{"formula": "Ca4LaS5", "sg": "I4/mmm", "xc": "r2SCAN meta-GGA", "Re εr at 633 nm wavelength": 3.2, "dielectric loss factor ε″ at 633 nm wavelength": 0.78}
{"formula": "CaHgSn", "sg": "P63mc", "xc": "r2SCAN meta-GGA", "Re εr at 633 nm wavelength": 24, "dielectric loss factor ε″ at 633 nm wavelength": 38}
{"formula": "Y2GaSi2", "sg": "P4/mbm", "xc": "r2SCAN meta-GGA", "Re εr at 633 nm wavelength": 6.2, "dielectric loss factor ε″ at 633 nm wavelength": 23}
{"formula": "Y2Pt9Ge", "sg": "P4/mmm", "xc": "r2SCAN meta-GGA", "Re εr at 633 nm wavelength": 10, "dielectric loss factor ε″ at 633 nm wavelength": 27}
{"formula": "NbPd6Sb", "sg": "P4/mmm", "xc": "r2SCAN meta-GGA", "Re εr at 633 nm wavelength": 0.98, "dielectric loss factor ε″ at 633 nm wavelength": 31}
{"formula": "ScNbSnC", "sg": "P-6m2", "xc": "r2SCAN meta-GGA", "Re εr at 633 nm wavelength": 0.48, "dielectric loss factor ε″ at 633 nm wavelength": 19}
{"formula": "SrIrPdSi2", "sg": "I-4m2", "xc": "r2SCAN meta-GGA", "Re εr at 633 nm wavelength": -5.1, "dielectric loss factor ε″ at 633 nm wavelength": 12}
{"formula": "NpRh2Ge2", "sg": "I4/mmm", "xc": "r2SCAN meta-GGA", "Re εr at 633 nm wavelength": 1.6, "dielectric loss factor ε″ at 633 nm wavelength": 16}